Calculated properties

Compound & System & Theory & Remark & Result \\
\hline
silicon & selenium-vacancy pair (Se_Si–V_Si), charge -1, spin 1/2, about Cs symmetry, nucleus: Si with 4 Si at 2.36 to 2.40 Å, 4.12 Å from the atom with the most spin, mean of 2 alike & DD-PBE0 on HSE06 geometries & sensitive to the k-mesh & net spin on the atom (in its Voronoi cell) 0.033 electrons \\
4H-silicon carbide & phosphorus-carbon pair (P_Si–C_i), 4H polytype, charge 0, spin 1/2, on the hexagonal site of Si, about Cs symmetry, nucleus: P with 4 C at 1.67 to 1.82 Å, part of the defect, 1.67 Å from the atom with the most spin & HSE06 & - & net spin on the atom (in its Voronoi cell) 0.037 electrons; net s spin on the atom (in its PAW sphere) -0.003 electrons; net p spin on the atom (in its PAW sphere) -0.009 electrons; net d spin on the atom (in its PAW sphere) 0.035 electrons \\